DFT results

zinc-blende SiGe (space group F-43m), Hg on Si's site, an ordered alloy, charge -1, spin 1/2, about Cs symmetry, nucleus: Hg with 4 Ge at 2.50 to 2.63 Å, part of the defect, 2.63 Å from the atom with the most spin / HSE06 hybrid DFT (remark: sensitive to the k-mesh; the isotropic part lacks core polarization) / isotropic ¹⁹⁹Hg hyperfine coupling a: -378 MHz / anisotropic ¹⁹⁹Hg hyperfine constant b (A∥ = a + 2b): 140 MHz